r2SCANh predicts that rhombohedral scandium nickel chloride Sc7NiCl12 in R-3, No. 148 (remark: doubtful) has a theoretical widest gap near the Fermi level of 0.950 eV and a theoretical gap between filled and empty levels of 0.950 eV.

vdW-DF3-opt2 gives a (101) film of Ti-Ni compound Ti2Ni (~14 Å thick ({310} of the parent cubic lattice), outermost Ti replaced by Nb) a theoretical band gap of 0.00 eV.

DFT-HSE06 predicts that orthorhombic Sr-Pd-Ga compound SrPdGa4 in Cmcm, No. 63 has a bulk modulus of 62 GPa.

DFT-r2SCAN predicts that a (100)-oriented orthorhombic barium silver aluminum selenide BaAg2AlSe4 surface in I222, No. 23 (10.4 Å slab) (remark: doubtful: a label or description may not fit the structure that was computed) has a surface energy of 0.39 J/m2.